Computed values

r2SCAN run on SrCaNi2H6 (space group Fm-3m) finished: net magnetization = 0.0 μB per atom
r2SCAN run on defect pyrochlore TlTaO3 finished: net magnetization = 0.0 μB per atom
r²SCAN+rVV10 run on Sn4SiTe5 (space group R3m) finished: net magnetization = 0.0 μB per atom
r2SCAN run on CaIrAl4As2 (space group R-3m) finished: net magnetization = 0.0 μB per atom
r²SCANh run on Zn10Si9P16Te4 (space group I-4) finished: net magnetization = 0.0 μB per atom
r²SCAN+U run on Ti4GeV2O15 (space group C2/c) finished: net magnetization = 0.0 μB per atom
HSE06 run on Mg49Ge17Bi6Sb4 (space group F-43m) finished: net magnetization = 0.0 μB per atom
r2SCAN run on Ti4RuOs3 (space group Im-3m) finished: net magnetization = 0.0 μB per atom
r2SCAN run on MgSc3Zr2N6 (space group C2/m) finished: net magnetization = 0.0 μB per atom
r2SCAN run on RhSn (space group P-62m) finished: net magnetization = 0.0 μB per atom
PBEsol run on BaScGe2 (space group Cmcm) finished: net magnetization = 0.0 μB per atom
HSE06 run on orthorhombic perovskite CdTiO3 (space group Pnma) finished: net magnetization = 0.0 μB per atom